DFT (r2SCAN) gives interstitial O near the interface of amorphous HfO2 on amorphous In2O3 (6.8 Å into the amorphous In2O3 from interface 1, bonded to 1 In + 2 O at charge +2, bonded to 4 In at charge -2, Fermi level at the VBM of amorphous In2O3, against O2 molecules) (remark: one site in one model; includes a wider rearrangement of the stack; the defect moves or rebonds away from this site; not converged with the cell's size; its depth differs with its charge; not checked against measurements) a formation energy for a defect charge of -1 of 2.58 eV.
r2SCAN+rVV10//rev-vdW-DF2 gives cyclo[CCHCHCHCH] adsorbed on Si-terminated NiSi2(111) precovered with 15.6 Si per nm² (supercell area of 1.15 nm²) (remark: the same calculation in rev-vdW-DF2 missed its lab check on clean surfaces; the surface itself rearranges; the layer rearranges into a lower form than its reference) an E_form using CH4 gas and H2 gas as references of 5.94 eV.
HISS gives W at the Hf site near the interface of a-HfO2 on ML WSe2 (2.7 Å into the amorphous HfO2 from interface 1, at a site bonded to 7 O, Fermi level at the VBM of monolayer WSe2, against bcc W and hcp Hf) (remark: one site in one model; a hybrid's energy for a metal is a doubtful reference; not checked against measurements) a formation energy for a defect charge of +2 of 4.75 eV, a formation energy for a defect charge of +1 of 5.16 eV and a formation energy for a defect charge of 0 of 6.46 eV.
RPBE//rev-vdW-DF2 gives CH2 on CO-precovered Ru(0001) (9.8 CO/nm²) (supercell area of 1.02 nm²) (remark: the same calculation in rev-vdW-DF2 missed its lab check on clean surfaces) an E_form using CH4 gas and H2 gas as references of 1.38 eV and a change in adsorbate binding energy from the clean surface (positive = weakened, negative = strengthened) of 0.44 eV.
r2SCAN+rVV10//rev-vdW-DF2 predicts that AlClF adsorbed on Al-terminated D023-ZrAl3(110) (remark: the same calculation in rev-vdW-DF2 missed its lab check) has an E_f (vs. Al(s), HCl(g), HF(g), H2(g)) of -3.81 eV.
DD-PBE0 predicts that N on O's site in amorphous Ga-Zn oxide (Ga:Zn = 5:1) (mean over sites, Fermi level at the conduction band minimum, against ½N2 and ½O2) (remark: a learned potential made the glass; not checked against measurements, and a related check on crystals missed) has an energy of formation for charge state +1 of 6.85 eV and an energy of formation for charge state -1 of 2.60 eV.
optB88-vdW//rev-vdW-DF2 gives SiH2Cl_ad on the NiSi(111) facet terminated by both Ni and Si in the presence of 7.8 preadsorbed nickel atoms per nm² (supercell area of 1.16 nm²) (remark: the same calculation in rev-vdW-DF2 missed its lab check on clean surfaces; an adsorbed state may be short-lived) a formation energy taking SiH4(g), HCl(g) and H2(g) as reference states of -2.48 eV and a change in adsorbate binding energy from the clean surface (positive = weakened, negative = strengthened) of -0.66 eV.
DFT (r2SCAN) predicts that an H atom in an interstitial position near the boundary between orthorhombic HfO2(100) and amorphous Al2O3 (3.6 Å into the amorphous Al2O3 from interface 1, bonded to 1 O at charge +1, bonded to 2 Al at charge -1, Fermi level at the VBM of orthorhombic HfO2, against H2 molecules) (remark: one site in one model; includes a wider rearrangement of the stack; not checked against measurements) has a formation energy for a defect charge of +1 of -2.21 eV.
RPBE//rev-vdW-DF2 predicts that CCHC(CC)CC on Al/Ru-terminated RuAl(110) (remark: the same calculation in rev-vdW-DF2 missed its lab check) has an E_form using CH4 gas and H2 gas as references of 12.12 eV.
DFT (r2SCAN) gives interstitial H near the Al2O3/Ge(001) interface (4.6 Å into the amorphous Al2O3 from interface 1, the upper (001) face of Ge against Al2O3, bonded to 1 O at charge +1, bonded to 2 Al at charge -1, Fermi level at the VBM of Ge, against H2 molecules) (remark: one site in one model; not checked against measurements) a formation energy for a defect charge of -1 of 2.58 eV.
RPBE//rev-vdW-DF2 gives SiHCl2 on Si-terminated NbSi2(10-12) with 9.1 Cl atoms per nm² preadsorbed (supercell area of 1.53 nm²) (remark: the same calculation in rev-vdW-DF2 missed its lab check on clean surfaces; the surface itself rearranges; the layer rearranges into a higher form than its reference, and a lower one may exist; the layer has a lower arrangement that the search missed; the search may have missed a lower arrangement of the layer; may include a further rebuilding of the surface) a formation energy taking HCl(g), SiH4(g) and H2(g) as reference states of -0.48 eV.
RPBE//rev-vdW-DF2 predicts that SiFI adsorbed on Si-terminated Mo5Si3(110) (remark: the same calculation in rev-vdW-DF2 missed its lab check) has a formation energy w.r.t. HF(g) + SiH4(g) + HI(g) + H2(g) of -2.21 eV.